Calculated properties

compound, method, per-axis rms displacement of Be atoms from equilibrium at 0 K [Å], per-axis rms displacement of O atoms from equilibrium at 0 K [Å]
zincblende BeO, DFT (r2SCAN), 0.055, 0.046